{"formula": "Li6MgCl8", "sg": "Fm-3m", "xc": "HSEsol", "calculated energy gap [eV]": 7.69}
{"formula": "tetragonal PbTiO3", "sg": "P4mm", "case": "-1.5% biaxial strain in the (110) plane, other dimensions held", "xc": "PET-OMat-S (machine-learned potential)", "remark": "doubtful: it relaxed to a cell whose proportions differ from the given one's by over 8%", "elastic strain energy [meV atom⁻¹]": 3.551, "avg. in-plane stress (+ = tension) [GPa]": -2.839}
{"formula": "trigonal ordered GaTe0.25Se0.5S0.25", "sg": "P3m1", "xc": "PBE+D3(BJ)", "calculated lowest direct bandgap [eV]": 0.362}
{"formula": "rhombohedral ordered W0.5Mo0.5SSe", "sg": "R3m", "case": "pressure: 2 GPa", "xc": "PBE+D3(BJ)", "lowest optical phonon frequency at Γ (imaginary shown as negative) [cm⁻¹]": 37.35}
{"formula": "ScTaSe2Te2", "sg": "P3m1", "xc": "MS2", "calculated energy gap [eV]": 0.00}
{"formula": "tetragonal PbMgO2", "sg": "P4/nmm", "case": "+0.8% uniaxial deformation along [001]", "xc": "GGA-PBEsol", "lowest optical phonon frequency at Γ (imaginary shown as negative) [cm⁻¹]": -93.76, "⟨ε∞⟩": 4.409}
{"formula": "monoclinic Bi2Sn2Ni3", "sg": "C2/m", "case": "-3% biaxial strain in (010), no Poisson relaxation", "xc": "DFT-LDA", "electronic density of states near the Fermi level (within about 0.2 eV) [states/eV per atom]": 0.398}
{"formula": "trigonal NiCoFe", "sg": "P3m1", "case": "(0001) in-plane biaxial strain of +1.5%", "xc": "MEAM (force field)", "V/N [Å3/atom]": 11.5}
{"formula": "10H-ZnS", "case": "(0001) in-plane biaxial strain of -0.8%", "xc": "GGA-PBE", "calculated energy gap [eV]": 2.05, "experiment": "unstrained ZnS (phase not stated): band gap = 3.68 eV (300 K)"}
{"formula": "tetragonal Ru2CaGe2", "sg": "I4/mmm", "xc": "GGA-PBE", "electronic density of states near the Fermi level (within about 0.2 eV) [states/eV per atom]": 0.471}
{"formula": "monoclinic GaB2N2P", "sg": "Cm", "xc": "mBJ", "electron effective mass m* [m_e]": 0.55}
{"formula": "ZrWO5", "sg": "Amm2", "xc": "r²SCAN", "remark": "doubtful", "electron effective mass m* [m_e]": 0.31}
{"formula": "TiCoGa5", "sg": "P4/mmm", "case": "at 12 GPa", "xc": "GGA-PBEsol", "calculated energy gap [eV]": 0.00}
{"formula": "Ta6WC7", "sg": "C2/m", "xc": "MACE-MPA-0 (machine-learned potential)", "formation energy from the elements [eV per atom]": -0.53}
{"formula": "trigonal MoWNb", "sg": "P3m1", "case": "pressure: 4 GPa", "xc": "GGA-PBEsol", "electronic density of states near the Fermi level (within about 0.2 eV) [states/eV per atom]": 0.481, "⟨vF⟩ [10⁵ m/s]": 8.106}
{"formula": "SnSi5C6", "sg": "P3m1", "xc": "GGA-PBE", "mass per unit volume [g/cm³]": 4.015, "average distance from each atom to its closest neighbor [Å]": 1.907, "lattice parameter a [Å]": 3.176, "lattice constant c [Å]": 15.68, "⟨dNN⟩ (Sn site, 4-fold coordination) [Å]": 2.099}